With HSE06, we obtain for Sr substituting for Cd in chalcopyrite CdSiAs2 [I-42d] (1 in 8) a length of lattice vector a of 6.020 Å, a lattice constant c of 10.83 Å, an average of the 4 shortest interatomic distances from the doping site of 2.879 Å and a volumetric strain based on volume per atom of 2.465 %.

Calculations on a selenium atom occupying a sulfur lattice site (Se_S) (3-fold site) in stibnite Sb2S3 [Pnma] (substitution level 1/24) with r2SCAN+D3(BJ) yield a length of lattice vector a of 11.49 Å, a b-axis length of 3.842 Å, a lattice constant c of 11.20 Å, an average of the 3 shortest interatomic distances from the doping site of 2.738 Å and a volumetric strain based on volume per atom of 0.558 %.